Formula & System & Theory & Harmonic wavenumber [cm-1] \\
\hline
2×1 Si(001) surface (clean except at the reaction site) & band of the bend of SiH bonded to Ge and two Si (the lower in wavenumber of 2 such; one mode per cell) at the reacting site before the step H* + Cl* → HCl(g) (at the two atoms of one dimer (Si-H and Ge-Cl)), cell area 2.4 nm² & rev-vdW-DF2 & 559 \\